(112̄0)-oriented ordered In₀.₅Ga₀.₅Sb surface (P3m1, #156), 4.4 Å thick layer | DFT-PBE | electron affinity 3.74 eV
(112̄0)-oriented LiYS₂ surface (R3̄m, #166), 7.7 Å thick layer | DFT-PBE | electron affinity 2.81 eV
(101̄0)-oriented Cd₅MgS₅Se surface (P31m, #157), 6.2 Å thick layer | DFT-PBEsol | electron affinity 3.94 eV
BiSbTe3 (P2/m), sheet, 2 layers | DFT (LDA) | electron affinity 4.42 eV
Ga5P3As2 (I-4m2), (100) surface, 4.0 Å film | PBE+D4 | electron affinity 3.59 eV
(112̄0)-oriented Ga₂Al₂SbAs₃ surface (R3m, #160), 4.1 Å thick layer | DFT-r2SCAN | electron affinity 3.57 eV
(110)-oriented β-Y₂Si₂O₇ surface (C2/m, #12), 10.8 Å thick layer | HSE06@PBE | electron affinity 1.78 eV
ordered Mg₀.₅Zn₀.₅Cl₂, 2D sheet | DFT-PBE | electron affinity 3.44 eV
(100)-oriented HInO₂ surface (Pmn2₁, #31), 10.0 Å thick layer | LAK | electron affinity 4.52 eV
MnSeO3 (Pnma), (100) surface, 12.0 Å film | DFT-HSE06 (remark: not the ground state) | electron affinity 3.23 eV
(100)-oriented ordered InSe₀.₅S₀.₅ surface (Pmn2₁, #31), 6.0 Å thick layer | RPBE | electron affinity 4.54 eV
InGaSSe (R3m), sheet, 2 layers | PBE+D3 (remark: doubtful) | electron affinity 5.00 eV